Simulation summary

HSE06 ΔSCF on r²SCAN+rVV10 geometries predicts that a surface Hf atom (bonded to 3 O and 3 F, and to O of the adsorbate; 2.7 Å below the adsorbate-free surface's top heavy atom) beside intact adsorbed acetic acid on am-HfO2 with a surface F concentration of 6.7 at./nm² (0.84 nm⁻² coverage) (remark: its lab check passed, but had no case like this; one small patch, and a learned potential made the glass; the surface is metastable, as it has a lower form; at best metastable, as a reacted form is lower; a bond of the surface opens; less sure for a transition metal in a compound) has a binding energy offset of the hafnium 4f7/2 photoemission peak from the substrate's own peak of 0.72 eV.